First-principles data

crystal  space group  case  functional  remark  result
NiZnSb  F-43m  (111) surface  RPBE  -  H adsorption energy (RPBE) -0.17 eV; CH₃ adsorption energy (RPBE) 0.68 eV; RPBE adsorption energy of H relative to that of CH₃ -0.85 eV
BaMg2GaSi  I4mm  -  RPBE  -  H adsorption energy (RPBE) -0.28 eV
BaPdGa2Ge  I4mm  (103) surface  RPBE  -  H adsorption energy (RPBE) -0.22 eV; OH adsorption energy (RPBE) -0.97 eV; RPBE adsorption energy of H relative to that of OH 0.75 eV
MgNiIn4  Cmcm  slab: large  RPBE  −0.25 eV on another face  H adsorption energy (RPBE) -0.029 eV
WAl  P4/nmm  (110) surface, slab: large  RPBE  -  H adsorption energy (RPBE) -0.65 eV
Tb₃Cu₂Ge₄  C2/m  -  RPBE  −0.85 eV and −0.76 eV on other faces  H adsorption energy (RPBE) -0.25 eV
TbPdGa₂(010) surface  Cmcm  -  RPBE  -  H adsorption energy (RPBE) 0.00 eV; S adsorption energy (RPBE) -1.86 eV; difference in energy of adsorption (H minus S) at the GGA-RPBE level 1.86 eV
LiY₃Zn₂  P-3m1  -  RPBE  -  H adsorption energy (RPBE) -1.09 eV; N adsorption energy (RPBE) -2.28 eV; difference in energy of adsorption (H minus N) at the GGA-RPBE level 1.19 eV
LaPt₂Zn₄  P4₂/mnm  -  RPBE  -  H adsorption energy (RPBE) -0.16 eV
CeNi₃In₆(001) surface  Pmmn  -  RPBE  -  H adsorption energy (RPBE) -0.32 eV; S adsorption energy (RPBE) -2.30 eV; difference in energy of adsorption (H minus S) at the GGA-RPBE level 1.98 eV
Co₅Al₆(001) surface  Immm  -  RPBE  -  H adsorption energy (RPBE) -0.45 eV; S adsorption energy (RPBE) -1.52 eV; difference in energy of adsorption (H minus S) at the GGA-RPBE level 1.07 eV
GdTl(110) surface  P4/mmm  -  RPBE  -  H adsorption energy (RPBE) -0.27 eV; OH adsorption energy (RPBE) -1.37 eV; RPBE adsorption energy of H relative to that of OH 1.09 eV
HfNi2B2  I4/mmm  (112) surface  RPBE  -  H adsorption energy (RPBE) -0.59 eV; S adsorption energy (RPBE) -1.68 eV; difference in energy of adsorption (H minus S) at the GGA-RPBE level 1.09 eV
LaZrPt(001) surface  P4/nmm  -  RPBE  -  H adsorption energy (RPBE) -0.33 eV
La₃Te₄(112) surface  I-43d  slab: large  RPBE  -  H adsorption energy (RPBE) -0.41 eV; Cl adsorption energy (RPBE) -2.34 eV; difference in energy of adsorption (H minus Cl) at the GGA-RPBE level 1.93 eV
Ca₄IrO₆(11-20) surface  R-3c  -  RPBE  -  H adsorption energy (RPBE) -0.74 eV
TbPt₄Ag(010) surface  Cmmm  slab: large  RPBE  -  H adsorption energy (RPBE) -0.21 eV; S adsorption energy (RPBE) -2.141 eV; difference in energy of adsorption (H minus S) at the GGA-RPBE level 1.93 eV
Cu₃BeS₄(110) surface  I-42m  -  RPBE  -  H adsorption energy (RPBE) -0.40 eV; OH adsorption energy (RPBE) 0.49 eV; RPBE adsorption energy of H relative to that of OH -0.90 eV
NiAs-type NbS(10-10) surface  P6₃/mmc  -  RPBE  -  H adsorption energy (RPBE) -0.24 eV; N adsorption energy (RPBE) -0.06 eV; difference in energy of adsorption (H minus N) at the GGA-RPBE level -0.181 eV
YZrSb(001) surface  I4/mmm  -  RPBE  -  H adsorption energy (RPBE) -0.335 eV
Rh3Bi2S2  C2/m  (001) surface  RPBE  -  H adsorption energy (RPBE) 0.42 eV; CO adsorption energy (RPBE) -0.67 eV; RPBE adsorption energy of H relative to that of CO 1.09 eV
Ba₃Pd₂Zn(101) surface  Pnma  -  RPBE  relaxed again to a volume 8% larger than its try's  H adsorption energy (RPBE) -0.33 eV
KPd₃Hg₂(0001) surface  P6/mmm  -  RPBE  relaxed again to a volume 9% larger than its try's  H adsorption energy (RPBE) -0.60 eV
Ti₃O  P-31c  -  RPBE  -  H adsorption energy (RPBE) -0.89 eV
TiGeSi  Cmcm  (010) surface  RPBE  -  H adsorption energy (RPBE) 0.13 eV; N adsorption energy (RPBE) 0.21 eV; difference in energy of adsorption (H minus N) at the GGA-RPBE level -0.079 eV
Mg2Pt5Ge  Pbam  (201) surface  RPBE  -  H adsorption energy (RPBE) -0.54 eV; OH adsorption energy (RPBE) -0.04 eV; RPBE adsorption energy of H relative to that of OH -0.49 eV
Li5GeAs3  C2/c  (100) surface  RPBE  -  H adsorption energy (RPBE) 0.05 eV; S adsorption energy (RPBE) -0.43 eV; difference in energy of adsorption (H minus S) at the GGA-RPBE level 0.48 eV
Hf₅Ga₃(11-22) surface  P6₃/mcm  -  RPBE  -  H adsorption energy (RPBE) -1.13 eV; OOH adsorption energy (RPBE) 1.996 eV; RPBE adsorption energy of H relative to that of OOH -3.12 eV
VTe₂(001) surface  C2/m  -  RPBE  -  H adsorption energy (RPBE) 0.56 eV; Cl adsorption energy (RPBE) 0.36 eV; difference in energy of adsorption (H minus Cl) at the GGA-RPBE level 0.19 eV
chalcopyrite ZnSiAs₂(102) surface  -  slab: large  RPBE  -  H adsorption energy (RPBE) -0.33 eV; CH₃ adsorption energy (RPBE) 0.06 eV; RPBE adsorption energy of H relative to that of CH₃ -0.39 eV
Mn₇Fe(111) surface  Fm-3m  -  RPBE  relaxed again into space group I4/mmm, with a volume 12% smaller than its try's  H adsorption energy (RPBE) -0.71 eV; CH₃ adsorption energy (RPBE) 0.27 eV; RPBE adsorption energy of H relative to that of CH₃ -0.97 eV
ThSi₂  P6/mmm  -  RPBE  -  H adsorption energy (RPBE) 0.11 eV